Simulation summary

Calculations on V5W3Pd4 in I4mm (I4mm order with 50% unlike pairs) with DFT-PBEsol yield a density of states within about 0.4 eV of the Fermi level of 0.796 states/eV per atom.
Calculations on Ti3ZrHf4O4 in Cm, monoclinic with TM yield a density of states within about 0.4 eV of the Fermi level of 0.341 states/eV per atom.
Calculations on In4Rh6NbTi in Fmmm, orthorhombic with DFT-PBEsol (remark: doubtful: it relaxed to a cell whose proportions differ from the given one's by over 8%) yield a density of states within about 0.4 eV of the Fermi level of 0.686 states/eV per atom.
With optB86b-vdW, we obtain for Pt3TiS3Se5 in P3m1, trigonal a density of states within about 0.4 eV of the Fermi level of 0.322 states/eV per atom.
Calculations on RuCo2NiRh2Al6 in Pmm2 with TM yield a density of states within about 0.4 eV of the Fermi level of 0.343 states/eV per atom.
With DFT (LDA), we obtain for Ti2ZrMoSe8 in C2/m a density of states within about 0.4 eV of the Fermi level of 0.541 states/eV per atom, a spin polarisation near the Fermi level of 6.57 % and a largest spin moment on one atom of 0.716 μB.
With hybrid DFT (HSE06), we obtain for Au2V in Cmcm, orthorhombic ((010) plane strained biaxially by +3.6%) a density of states within about 0.4 eV of the Fermi level of 0.339 states/eV per atom.
With DFT-PBEsol, we obtain for AgCuBa4Sb2O8 in I4/mmm, tetragonal a density of states within about 0.4 eV of the Fermi level of 0.319 states/eV per atom.